hexagonal Bi2Ge2Te5 (P-3m1); r2SCAN+rVV10; me* (DOS) 1.2 m_0; Nc at room temperature 3.2e+19 cm⁻³; energy offset of the second conduction band from the first 0.00 eV; effective mass (holes) 0.22 m_0; hole density-of-states effective mass 0.33 m_0; valence-band effective DOS at room temperature 4.8e+18 cm⁻³